DFT results

crystal  symmetry  case  method  remark  result
monoclinic HfO2  P21/c  Sr on Hf's site next to interstitial Li, net spin 0 μB at charge +1 and 1 μB at charge 0  DD-r2SCAN  one charge is never the lowest (negative U); one vibration describes it poorly; such values missed their lab check  energy of the effective phonon mode at charge +1, 1D configuration coordinate for the +1/0 transition 62 meV; Huang–Rhys S of the final charge state 0 after a vertical transition at the geometry of charge state +1 110; energy of the effective phonon mode at charge 0, 1D configuration coordinate for the +1/0 transition 41 meV
bixbyite indium oxide  Ia-3  Te dopant on an O site (Te_O), total magnetization (μB): 1 for q = +3, 0 for q = +2, metastable minimum for q = +3  r²SCAN  it has rearranged away from the named sites; one charge is never the lowest (negative U); such values missed their lab check  energy of the effective phonon mode at charge +3, 1D configuration coordinate for the +3/+2 transition 13 meV; E_rel (q = +2, from the q = +3 geometry) 0.88 eV; Huang–Rhys S of the final charge state +2 after a vertical transition at the geometry of charge state +3 67; energy of the effective phonon mode at charge +2, 1D configuration coordinate for the +3/+2 transition 10 meV; emission bandwidth at 0 K for electron capture by a center of charge +3 0.34 eV